Simulation summary

N adatom on the Al-terminated (100) surface of RuAl
functional: rev-vdW-DF2
adsorbate net charge from Bader charge analysis: -2.19 e
work function shift on adsorption at 1 adsorbate per 1.07 nm²: 0.26 eV
ω_max of the adsorbate (harmonic): 422 cm⁻¹

O on S's site in free-standing monolayer MoS2 (2H) under 4% biaxial tension
functional: DFT-HSE06
remark: such sites, shapes and spins missed their lab check
net spin magnetic moment (q = 0): 0.0 μ_B
nearest-neighbor O–Mo distance in charge state 0: 2.07 Å
O Bader charge, charge state 0: -1.09 e